Computed values

DFT-PBEsol gives Ni5V (Cmmm) a bulk modulus B of 238 GPa. PET-OMAD-S (machine-learned potential) predicts that BiZr (P4/nmm) has an E_f of -0.43 eV atom⁻¹. r2SCAN+D3(BJ) gives Ge substituting for C in Mo3Al2C (P4132) (1 in 4) a density of states within about 0.4 eV of the Fermi energy of 0.575 states/eV per atom. hybrid DFT (HSE06) gives the (010) YLa5Sb6 surface (C2/m) (6.8 Å film) a calculated E_g of 0.00 eV. DFT (r2SCAN) predicts that a neutral palladium-on-silicon antisite (PdSi) in PdMgSrSi2 (I-4m2) (25-atom cell) has a mean outward displacement of first-shell atoms from the defect site of 0.071 Å and a largest host-atom relaxation distance of 0.199 Å. DFT (LDA) predicts that a neutral Se interstitial in PtNi5Se8 (I-4m2) (28-atom cell, from the pure elements) (remark: doubtful: it includes the strain energy of another functional's geometry) has a formation enthalpy of 1.61 eV. MS0 gives a phosphorus-for-arsenic substitution (PAs) (next to 4 Y and 2 Zr) in ZrY3As4 (Cmmm) (1 in 16) a density of states within about 0.4 eV of the Fermi energy of 0.243 states/eV per atom. DFT (r2SCAN) predicts that a silver-for-nickel substitution (AgNi) in NiTi3Ge2Si2 (Pm) (1 in 4) has a unit cell dimension a of 4.935 Å, a b of 3.662 Å, a c of 6.795 Å, an average distance from the impurity site to the 6 nearest atoms of 2.651 Å and a ΔV_atom/V_atom of 1.422 %. DFT-PBEsol gives Pd3CuIn2 (P4/mmm) a density of states within about 0.2 eV of the Fermi energy of 0.387 states/eV per atom, a C11 of 140.8 GPa, a C12 of 152.9 GPa, a C13 of 155.4 GPa, a C33 of 162.8 GPa and a C44 of 61.39 GPa. DFT (r2SCAN) gives a lead-for-bismuth substitution (PbBi) in LiGeBiTe3 (P3m1) (1 in 4) a unit cell dimension a of 4.309 Å, a c of 10.72 Å, an average distance from the impurity site to the 6 nearest atoms of 3.196 Å and a ΔV_atom/V_atom of -1.137 %. DFT (LDA) predicts that the neutral selenium self-interstitial (Se_{i}) in ordered MgSe0.5Te0.5 (R3m) (52-atom cell, from the pure elements) (remark: doubtful: it includes the strain energy of another functional's geometry) has a formation enthalpy of 0.60 eV. DFT-PBEsol predicts that a tin-for-indium substitution (SnIn) (9-fold site) in In3La5O (Fmmm) (1 in 12) has a density of states within about 0.4 eV of the Fermi energy of 1.026 states/eV per atom. DD-r2SCANH predicts that a neutral N vacancy in Al4NP2As (Pmm2) (32-atom cell) (remark: doubtful: the run may have ended in a false, metastable or unconverged electronic or spin state) has a calculated largest E_g near the Fermi energy of 0.962 eV, a calculated highest occupied to lowest unoccupied eigenvalue gap of 0.000 eV, a total magnetic moment per cell of 0.500 μB and a highest spin moment of any atom of 0.070 μB. hybrid DFT (HSE06) predicts that a (100) film of Pd2Pt5Fe5 (about 12 Å thick (on the ordered crystal's own axes), with Ni for the outermost Fe) has a WF of 4.79 eV. hybrid DFT (HSE06) gives the (001) surface of ScNbB3 (Cmcm) (9.3 Å film) (remark: doubtful: it includes the strain energy of another functional's geometry) a surface energy of 3.48 J/m2. DFT-PBEsol gives the (100) AlRhHf surface (Pnma) (12.6 Å film) a WF of 3.32 eV.